Computed values

| Crystal | Symmetry | Case | Theory | Remark | Result |
|---|---|---|---|---|---|
| GaSb | F-43m | in compression along [100], other stresses relaxed | RPBE | - | compressive true stress σ_true at 0.8% compressive strain 0.44 GPa; compressive true stress σ_true at 2% compressive strain 1.03 GPa; compressive true stress σ_true at 4% compressive strain 1.99 GPa; compressive true stress σ_true at 6% compressive strain 2.86 GPa; compressive true stress σ_true at 8% compressive strain 3.63 GPa; compressive true stress σ_true at 10% compressive strain 4.28 GPa |
| CdTe | F4̄3m, cubic | compressed along the [111] axis, cell otherwise free to relax | PBEsol | - | compressive true stress σ_true at 0.8% compressive strain 0.41 GPa; compressive true stress σ_true at 2% compressive strain 1.03 GPa; compressive true stress σ_true at 4% compressive strain 1.98 GPa; compressive true stress σ_true at 6% compressive strain 2.87 GPa; compressive true stress σ_true at 8% compressive strain 3.71 GPa; compressive true stress σ_true at 10% compressive strain 4.50 GPa |
| NbN | Fm3̄m, cubic | compressed along the [100] axis, cell otherwise free to relax | r²SCAN | in r2SCAN the structure is unstable, or nearly so, even before it's strained | compressive true stress σ_true at 23% compressive strain 426.0 GPa; compressive true stress σ_true at 23.5% compressive strain 431.2 GPa; compressive true stress σ_true at 24% compressive strain 425.6 GPa; compressive true stress σ_true at 24.9% compressive strain 422.8 GPa; compressive true stress σ_true at 26% compressive strain 424.4 GPa; compressive true stress σ_true at 26.5% compressive strain 417.1 GPa |